We ran rev-vdW-DF2 on the band of the Si-O stretch of O bonded to Mo and Si (mixed with the Mo-O stretch of O bonded to Mo and Si; one mode per cell) at the reacting site after the step O-Mo(NMe2)3* → O-MoH(NMe2)2* + MeN=CH2 (earlier: Mo(NMe2)4 binds at O-H and loses NMe2 as HNMe2) on α-cristobalite SiO2(101) with 4.9 single silanols per nm² (1.6 nm² cell) (remark: not checked against measurements; the product may have lower forms) and found that its IR band intensity per simulation cell (electric field along the surface normal) is 370 km/mol.